formula  symmetry  case  method  remark  result  experiment
Fe<sub>3</sub>Ni  -  (111) film, thickness ≈ 8 Å, Mo substituted for the outermost Fe  PBE  -  work function φ 5.2 eV  -
Cr<sub>3</sub>AlO<sub>4</sub>Cl<sub>4</sub>  -  V<sub>Cr</sub><sup>0</sup> (6-fold site) in a sheet, cell size N<sub>atoms</sub> = 24  PBE  -  net μ<sub>spin</sub> per cell 12 μB; highest spin magnetic moment among all atomic sites 2.699 μB  -
InGa<sub>3</sub>P<sub>2</sub>As<sub>2</sub>(010) slab  Cm, monoclinic  10.0 Å thick  PBE+D3(BJ)  -  CBM depth below vacuum 4.2 eV  -
Ag<sub>6</sub>InSn  P4/mmm, tetragonal  V<sub>Ag</sub><sup>0</sup> (next to 8 Ag and 4 In), cell size N<sub>atoms</sub> = 32  PBE  doubtful  N(E) within ~0.4 eV of E<sub>F</sub> 0.320 states/eV per atom  -
β-MoSi<sub>2</sub>(0001) slab  P6<sub>2</sub>22, hexagonal  13.1 Å thick  PBE  -  work function φ 4.2 eV  MoSi2 (I4/mmm): work function 4.73 eV
Ni2GaSb  Pmn21  (100) surface, 7.3 Å film  PBE  -  work function φ 4.5 eV  -
cuprite Cu<sub>2</sub>O  -  N<sub>O</sub>, substitution level 1/8  revPBE  doubtful: it includes the strain energy of another functional's geometry  ΔE<sub>sub</sub> 2.5 eV  -
Ga<sub>2</sub>Al<sub>3</sub>As<sub>3</sub>Sb<sub>2</sub>  Cm, monoclinic  V<sub>As</sub><sup>0</sup> (site 3 of 3), 30 atoms per supercell, pure elements as reference  PBEsol  doubtful  energy of formation 2.7 eV  -